First-principles data

perovskite superlattice with SrTiO$_{3}$ and CaZrO$_{3}$ layered parallel to the (111) plane, 2 and 2 cation planes in turn, stress-free, space group R3, pseudocubic axes a ≤ b ≤ c by r²SCAN+rVV10 (remark: not checked against measurements; the cell is polar, so this may be a frozen ferroelectric's response; omits the quantum motion that keeps real SrTiO3 non-polar) -> polarization estimated from nominal ionic charges 30.2 μC/cm²
clean C54-TiSi$_{2}$(001) slab, N atom (bonded to H and 2 C, and to Ti of the surface) of intact adsorbed pyrrole, coverage 0.64 × 10¹⁴ cm⁻² by r²SCAN ΔSCF on r²SCAN+rVV10 geometries (remark: its lab check passed, but had no case like this; the thin slab distorts; the surface is metastable, as it has a lower form) -> N 1s BE (vs. E$_{F}$, one-point calibration to experiment) 400.17 eV